First-principles data

crystal; symmetry; system; functional; total magnetic moment per atom [Bohr magnetons per atom]
MoFe2; P63/mmc; -; LAK; 1.8
NbVBa2O6; P4/mmm; uniaxially strained by -0.75% along [001]; DFT (PBEsol); 0.2